Simulation summary

## BiLiSe2 in Fd-3m
r²SCAN+rVV10 results
incompressibility: 42 GPa

## RuCo3Mn3Hf in R-3m
DFT (r2SCAN) results
incompressibility: 181 GPa

## In2CrTi5 in I4/mcm
DFT (r2SCAN) results
incompressibility: 98 GPa

## CoFe4Nb2Zr in R3m
DFT (r2SCAN) results
incompressibility: 160 GPa

## rutile-type palladium difluoride in P42/mnm
DFT (r2SCAN) results
incompressibility: 100 GPa

## SnBe2F8 in Pbam
DFT (r2SCAN) results
incompressibility: 23 GPa

## calcium niobium oxynitride in Pmc21
DFT (r2SCAN) results
incompressibility: 147 GPa

## tricobalt tetraselenide in C2/m
DFT (r2SCAN) results
incompressibility: 84 GPa

## Ti5VCrSb in Pmm2
DFT (r2SCAN) results
incompressibility: 110 GPa

## Ti4CN3 in Pm-3m
DFT (r2SCAN) results
incompressibility: 290 GPa

## Co6Mg2C in Fm-3m
DFT (PBEsol) results
incompressibility: 192 GPa

## CrTiB4 in P6/mmm
DFT (r2SCAN) results
incompressibility: 247 GPa

## RhAlGaFeO6 in R3
r²SCAN+U results
incompressibility: 230 GPa

## W2Fe2Cu3O12 in Pn-3
r²SCAN+U results
incompressibility: 214 GPa

## CuPtTa in Imm2
DFT (r2SCAN) results
incompressibility: 237 GPa

## Cu2Pd6Ti12Hf5 in I4/mmm
DFT (PBEsol) results
incompressibility: 145 GPa

## Cr2Zn in P-3m1
DFT (r2SCAN) results
incompressibility: 81 GPa

## Be37Si5P26 in C222
DFT (r2SCAN) results
incompressibility: 94 GPa

## Ga5CrTi2 in P4/mmm
DFT (PBEsol) results
incompressibility: 133 GPa

## B1 caesium fluoride
DFT (r2SCAN) results
incompressibility: 26 GPa
measured: bulk modulus 23.5 GPa (rock-salt)

## Tl3FeI5 in Pmma
r²SCAN+U+rVV10 results
incompressibility: 19 GPa

## CsMgB3F12 in R-3
DFT (r2SCAN) results
incompressibility: 25 GPa

## indium(II) oxide in I4/mmm
DFT (r2SCAN) results
incompressibility: 96 GPa

## MnNi2O4 in Imma
r²SCAN+U results
incompressibility: 144 GPa